First-principles data

Ru(acac)3 adsorbed on Ru(0001) precovered with 3.8 NH per nm², 1.59 nm² cell, acac: acetylacetonate
functional: rev-vdW-DF2
shortest bond between an Ru atom of the adsorbate and an Ru atom of the surface: 3.12 Å
smallest bond length between C of the adsorbate and Ru of the surface: 2.14 Å
smallest bond length between O of the adsorbate and Ru of the surface: 2.08 Å
d_max(C-C) within the adsorbate: 1.52 Å
longest Ru–O bond in the adsorbed species: 2.10 Å
longest C–O bond in the adsorbed species: 1.45 Å

Ru(EtCp)2 adsorbed on bare RuAl(110), coverage 1.00 per nm², intact
functional: r2SCAN+rVV10
remark: partly dissociated, with a bond stretched by over 18%; at best metastable, as a reacted form is lower in r2SCAN+rVV10
minimum Ru–Ru bond length, adsorbate to surface: 2.89 Å
shortest Ru_ads–Al_surf bond distance: 2.61 Å
shortest C_ads–Ru_surf bond distance: 2.14 Å
shortest H_ads–Ru_surf bond distance: 1.87 Å
largest change in d(Ru–C) from the free to the adsorbed molecule: 1.493 Å
largest change in d(C–H) from the free to the adsorbed molecule: 0.098 Å